First-principles data

* tetragonal Ba2MgCl6 [I4/mmm]: r2SCAN+rVV10 ΔE_f -2.7 eV per atom
* hexagonal NaSrP [P6_3/mmc]: PBEsol ΔE_f -0.7 eV per atom
* orthorhombic LuThPd2 [Pmc2_1]: r2SCAN ΔE_f -0.9 eV per atom
* K3Cr4F12 [R-3]: r2SCAN+U ΔE_f -2.9 eV per atom
* monoclinic LaTiOsO6 [P2/c]: r2SCAN ΔE_f -2.7 eV per atom
* cubic MnF3 [Pm-3m]: r2SCAN+U ΔE_f -2.8 eV per atom; vs lab value: MnF3 (C2/c): formation enthalpy -261 kcal/mol (298.15 K)
* TlSnSbO6 [P42nm]: r2SCAN+rVV10 ΔE_f -1.5 eV per atom
* orthorhombic CsLuMnTe3 [Cmcm]: r2SCAN ΔE_f -1.3 eV per atom
* tetragonal CuZn2AlSe4 [I-42m]: r2SCAN ΔE_f -0.8 eV per atom
* trigonal Na3Mg2Cd4P5 [P3m1]: r2SCAN ΔE_f -0.5 eV per atom
* ThCuPO [P4/nmm]: r2SCAN ΔE_f -2.2 eV per atom
* triclinic K3Fe4(PO4)4 [P1]: r2SCAN ΔE_f -2.2 eV per atom
* LiBO2 [Pna21]: PBE ΔE_f -2.4 eV per atom; vs lab value: LiBO2 (P21/c): formation enthalpy -1032.2 kJ/mol (298.15 K)
* orthorhombic Cs3Hg2Cl7 [Pmm2]: HSE06 ΔE_f -1.4 eV per atom
* orthorhombic UO2Br2 [Pnma]: r2SCAN+U ΔE_f -2.3 eV per atom; vs lab value: UO2Br2 (phase not stated): formation enthalpy -1132.6 kJ/mol (298 K)
* orthorhombic Na2HgTl3Bi2 [Cmmm]: r2SCAN ΔE_f -0.1 eV per atom
* cubic IrGe3 [Im-3]: r2SCAN ΔE_f 0.1 eV per atom
* NaMnBr4 [Fdd2]: r2SCAN+U ΔE_f -1.1 eV per atom
* triclinic S2O7I3Cl3 [P1]: PBE+D3 ΔE_f -0.7 eV per atom
* triclinic Cs2Tl5SbF10 [P1]: r2SCAN+rVV10 ΔE_f -2.3 eV per atom
* orthorhombic Ag2HgSI2 [Cmc2_1]: r2SCAN+rVV10 ΔE_f -0.3 eV per atom
* PbGePo2 [R3m]: r2SCAN+rVV10 ΔE_f -0.1 eV per atom
* monoclinic TiICl2 [C2/m]: r2SCAN+U+rVV10 ΔE_f -1.6 eV per atom
* cubic BaRu2O6 [Fm-3m]: r2SCAN+rVV10 ΔE_f -1.5 eV per atom